First-principles data

rhombohedral Mg2TiGeO6 (R3, rhombohedral), neutral Ti-on-Mg antisite (TiMg) (site 2 of 2), cell size N_atoms = 40
functional: DFT (PBEsol)
calculated widest band gap in the vicinity of the Fermi level: 3.054 eV
calculated highest occupied to lowest unoccupied eigenvalue gap: 0.000 eV